Calculated properties

compound; system; functional; result
third intermediate in the aqueous oxidation of the Ge-Si bond of Ge(OH)3-SiH3 (a cluster model of SiGe) by H2O2 with F⁻; "3 further explicit waters, etchant at 1 mol/L, its parts already together, multistep oxidation; at this point: with the bond broken and nothing in its place"; ωB97M-V/SMD//B3LYP-D4; "IAO charge on the central Ge atom 0.85 e; net atomic charge of the leaving Si from IAO population analysis 1.07 e"
intermediate in the aqueous cleavage of the Ge-Ge bond of Ge(GeH3)3-GeH3 (a cluster model of germanium) by NH2O⁻; "3 further explicit waters, etchant at 1 mol/L, direct path with no adduct; at this point: with the bond broken and a new group on the center"; ωB97M-V/SMD//B3LYP-D4; "IAO charge on the central Ge atom 0.42 e; net atomic charge of the leaving Ge from IAO population analysis -0.43 e; Wiberg bond index of the newly formed Ge–O bond 0.66"
the fourth transition state in the aqueous cleavage of the Ge-Ge bond of Ge(OH)2F-GeH3 (a cluster model of germanium) by OH⁻; "3 further explicit waters, etchant at 1 mol/L, associative path; at this point: H transfer"; ωB97M-V/SMD//B3LYP-D4; "IAO charge on the central Ge atom 1.76 e; net atomic charge of the leaving Ge from IAO population analysis -0.15 e"
third transition state in the aqueous cleavage of the Ge-Ge bond of Ge(GeH3)(OH)2-GeH3 (a cluster model of germanium) by HF2⁻; "6 further explicit waters, etchant at 1 mol/L, associative path; at this point: H transfer"; ωB97M-V/SMD//B3LYP-D4; "IAO charge on the central Ge atom 1.37 e; net atomic charge of the leaving Ge from IAO population analysis -0.18 e"